First-principles data

With HSE06, we obtain for P substituting for S in a sheet of MoSSe (under +1% of biaxial strain in its plane, 1 in 12) a computed largest gap near E_F of 1.170 eV, a total spin moment m_s of the cell of 1 μ_B and a largest local magnetic moment (spin contribution) of 0.220 μ_B.
With r2SCAN+rVV10, we obtain for the (101) surface of CoSn2 (space group #140) (6.1 Å thick) a work function Φ of 4.42 eV.
Calculations on HfZrSi4 (space group F222) with SevenNet-l3i5 (machine-learned potential) yield a mean atomic volume of 16.4 A^3/atom.
With r2SCAN+D3(BJ), we obtain for the (10-11) surface of Ba2N (space group #166) (16.8 Å thick) (remark: doubtful: it includes the strain energy of another functional's geometry) a γ_surf of 0.35 J/m^2.
Calculations on a two-dimensional structure of Sn3S2Se4 (space group #8) (thickness of 2 layers) with LDA (remark: doubtful) yield an electron affinity (EA) of 5.29 eV.
With r2SCAN, we obtain for Lu5Sc3Te (space group #189) a calculated density of 7.771 g/cm³, a nearest-neighbor distance averaged over all atoms of 3.160 Å, a unit cell dimension a of 8.812 Å, a unit-cell parameter c of 3.613 Å, an average nearest-neighbor distance around Lu (CN = 11) of 3.356 Å and an average nearest-neighbor distance around Sc (CN = 11) of 3.417 Å.
Calculations on the (11-20) surface of ScGaN2 (space group #156) (8.5 Å thick) with PBEsol (remark: doubtful: it includes the strain energy of another functional's geometry) yield a γ_surf of 1.52 J/m^2.
Calculations on a sheet of MnPSe3 (space group R-3) (2 layers) with rev-vdW-DF2 (remark: not the ground state) yield a nearest-neighbor distance averaged over all atoms of 2.323 Å, a thickness t measured between outermost atomic centres of 9.918 Å and an average interlayer distance d of 6.558 Å.
Calculations on a neutral missing Ti atom (v_Ti) (site 1 of 2) in ZrTi3O8 (space group #21) (36-atom host supercell) with PBE yield a total spin moment m_s of the cell of 0.000 μ_B and a largest local magnetic moment (spin contribution) of 0.542 μ_B.
Calculations on PtSeTe (space group #156) with PBE yield a D(E) averaged from about 0.2 eV below to about 0.2 eV above E_F of 0.336 states/eV per atom.
With PBEsol, we obtain for CoNiAs2 (space group P-3m1) (remark: doubtful: it includes the strain energy of another functional's geometry) a ΔE_f of -0.31 eV/atom.
Calculations on a neutral Se-on-Hg antisite defect (Se_Hg) in cinnabar-type HgSe (space group #152) (24-site supercell, μ_Se at the Se-rich limit) with PBEsol yield a formation energy of 0.82 eV.
With LDA (VWN), we obtain for a two-dimensional structure of beta-ZrNCl (1 ML) an electron effective mass m* of 0.58 m_0.
Calculations on MgZnCl4 (space group #12) with LDA yield an electron effective mass m* of 0.43 m_0.
Calculations on a sheet of W3MoS7Te (space group Cm) (1 layer) with PBE+D3(BJ) yield a cleavage energy E_cl of 0.54 J/m^2.
With PET-OMAD-S (machine-learned potential), we obtain for Ge11Si (space group P3m1) a VRH shear modulus G of 40.59 GPa, a Hill-averaged Young's modulus of 101.1 GPa, an elastic stiffness constant C11 of 126.6 GPa, an elastic stiffness constant C12 of 39.95 GPa, an elastic stiffness constant C13 of 32.35 GPa and an elastic stiffness constant C33 of 134.0 GPa.
Calculations on an As substitutional on S (As_S) in a sheet of SnS2 (substituted fraction x = 1/24) with PBE+D3(BJ) yield a computed largest gap near E_F of 1.027 eV and a computed HOMO-LUMO energy gap ΔE_HL of 0.000 eV.
With r2SCAN, we obtain for a B substitutional on C (B_C) in Ti3C2Ge (space group #194) (with 8.33% boron) a unit cell dimension a of 3.103 Å, a unit-cell parameter c of 17.83 Å, an average distance from the dopant site to its 6 nearest neighbors of 2.189 Å and a relative variation of the volume per atom of 0.729 %.
Calculations on a two-dimensional structure of Sn3S4Se2 (space group #8) (1 ML) with PBE+D3(BJ) (remark: doubtful) yield an electron affinity (EA) of 5.08 eV.
With HSE06, we obtain for a C substitutional on P (C_P) in Li4PH (space group #15) (substituted fraction x = 1/4) a computed HOMO-LUMO energy gap ΔE_HL of 1.189 eV, a total spin moment m_s of the cell of 1 μ_B and a largest local magnetic moment (spin contribution) of 0.489 μ_B.
With PBE, we obtain for the (111) surface of Al3Ag (space group #221) (9.3 Å thick) a D(E) averaged from about 0.2 eV below to about 0.2 eV above E_F of 0.361 states/eV per atom.
Calculations on sudburyite (PdSb) (space group #194) with MACE-MPA-0 (machine-learned potential) yield a ΔE_f of -0.45 eV/atom.
With SevenNet-0 (machine-learned potential), we obtain for Cs12O2Br5Cl3 (space group #155) a VRH shear modulus G of 4.75 GPa, a Hill-averaged Young's modulus of 12.34 GPa, a max. Γ phonon freq. (computed cell) of 177.0 1/cm, a Cs6OCl4–Cs6OBr4 mixing energy (R-3c endmembers as reference) of 5.557 meV atom⁻¹, a ν_H of 0.298 and an aggregate compressional wave velocity V_P of 2.126 km/s.
Calculations on Sn2S3Se (space group R-3m) with MACE-MPA-0+D3(BJ) (machine-learned potential) yield a VRH shear modulus G of 28.13 GPa, a Hill-averaged Young's modulus of 70.66 GPa, an elastic stiffness constant C11 of 85.76 GPa, an elastic stiffness constant C12 of 26.56 GPa, an elastic stiffness constant C13 of 26.78 GPa and an elastic stiffness constant C33 of 104.0 GPa.
With rev-vdW-DF2, we obtain for a neutral C interstitial in HfTiGe2Si2 (space group F222) (36-atom cell) a D(E) averaged from about 0.4 eV below to about 0.4 eV above E_F of 0.353 states/eV per atom.
With PBE, we obtain for a neutral missing Se atom (v_Se) in a sheet of GeSb2SeTe3 (28-atom simulation cell, with respect to the elemental phases) (remark: doubtful: it includes the strain energy of another functional's geometry) a formation energy of 1.48 eV.
With PBEsol, we obtain for a neutral As interstitial in cubic BAs (space group F-43m) (32-atom cell) (remark: doubtful: the moment doesn't fit the electron count, so bands are partly filled on this k-mesh) a total spin moment m_s of the cell of 0.823 μ_B and a largest local magnetic moment (spin contribution) of 0.132 μ_B.
With MACE-MPA-0 (machine-learned potential), we obtain for the (10-10) surface of L11 NiCu (space group #166) (3.6 Å thick) a γ_surf of 1.83 J/m^2.
Calculations on AlGaP2 (space group #115) with rSCAN yield a mean atomic volume of 20.5 A^3/atom.
With PET-OMAD-S+D3(BJ) (machine-learned potential), we obtain for Zn3GaBN4 (space group #9) a VRH shear modulus G of 29.88 GPa, a Hill-averaged Young's modulus of 80.91 GPa, a max. Γ phonon freq. (computed cell) of 932.3 1/cm, a ν_H of 0.354, an aggregate compressional wave velocity V_P of 5.092 km/s and a transverse wave speed c_T in a polycrystalline solid of 2.421 km/s.
With r2SCAN, we obtain for the (010) surface of TaNbP2 (space group #25) (8.3 Å thick) a nearest-neighbor distance averaged over all atoms of 2.459 Å, a distance between the top and bottom atomic planes of the slab of 6.714 Å and a minimum atomic pair distance r_min of 2.366 Å.
Calculations on the (11-20) surface of O3-type NaCrS2 (3.5 Å thick) with r2SCAN yield a γ_surf of 0.68 J/m^2.